Simulation summary

formula  case  functional  remark  result
a shorted capacitor of polar (Pca21) Hf0.5Zr0.5O2 (001) between W(110) electrodes  8 cation planes thick, ordered alloy, bcc W strained to fit the film, abrupt single-domain model, polarization counted from cubic fluorite, with Sc in place of all the outermost cations and 1/2 O removed for each outermost cation at its top interface, polarized away from the top interface  r2SCAN+rVV10  not checked against measurements  polarisation perpendicular to the film for its central atomic structure at E = 0, relative to Fm-3m fluorite 51.2 μC cm⁻²; electric displacement field at the center of the film 50.2 μC cm⁻²; out-of-plane strain ε33 at the film's midplane (reference: bulk at the same in-plane lattice) 0.0 %; bulk value of the average out-of-plane cation–anion polar shift 0.29 Å
shorted capacitor of wurtzite AlN (0001) on Pt(111) and under Ti-ended TiN(111)  8 cation planes thick, fcc Pt and rock-salt TiN strained to fit the film, abrupt single-domain model, polarized away from the top interface  r2SCAN+rVV10  not checked against measurements  P⊥ (E = 0, mid-film structure, vs. layered hexagonal) 138.5 μC cm⁻²; electric displacement field at the center of the film 141.7 μC cm⁻²; out-of-plane strain ε33 at the film's midplane (reference: bulk at the same in-plane lattice) 0.2 %; bulk value of the average out-of-plane cation–anion polar shift 0.59 Å
capacitor at V = 0 (film: wurtzite Al0.67Sc0.33N (0001), both electrodes: TiN (111) with Ti termination)  8 cation planes thick, ordered alloy with zigzag chains of the rarer cation, rock-salt TiN strained to fit the film, abrupt single-domain model, with Hf in place of all the outermost cations at its top interface, polarized toward the top interface  r2SCAN+rVV10  not checked against measurements; the electrode is strained by up to 5.6%  P⊥ (E = 0, mid-film structure, vs. layered hexagonal) 107.0 μC cm⁻²; electric displacement field at the center of the film 108.1 μC cm⁻²; out-of-plane strain ε33 at the film's midplane (reference: bulk at the same in-plane lattice) 0.4 %
polar orthorhombic Hf0.5Zr0.5O2(001) thin film (space group Pca2_1) with silicon-terminated CoSi2(001) top and bottom electrodes shorted together  8 cation planes thick, ordered alloy, fluorite-type CoSi2 strained to fit the film, abrupt single-domain model, polarization counted from cubic fluorite, with 1/2 O added for each outermost cation at its top interface, polarized toward the top interface  r2SCAN+rVV10  not checked against measurements; the electrode is strained by up to 5.1%  polarisation perpendicular to the film for its central atomic structure at E = 0, relative to Fm-3m fluorite 51.0 μC cm⁻²; electric displacement field at the center of the film 49.9 μC cm⁻²; out-of-plane strain ε33 at the film's midplane (reference: bulk at the same in-plane lattice) 0.1 %
a shorted capacitor of polar (Pca21) Hf0.5Zr0.5O2 (111) between Rh(111) electrodes  6 cation planes thick, ordered alloy, fcc Rh strained to fit the film, abrupt single-domain model, polarization counted from cubic fluorite, with 1 O added for each outermost cation at its top interface, polarized away from the top interface  r2SCAN+rVV10  not checked against measurements  polarisation perpendicular to the film for its central atomic structure at E = 0, relative to Fm-3m fluorite 22.5 μC cm⁻²; electric displacement field at the center of the film 20.4 μC cm⁻²; out-of-plane strain ε33 at the film's midplane (reference: bulk at the same in-plane lattice) 0.2 %; bulk value of the average out-of-plane cation–anion polar shift 0.17 Å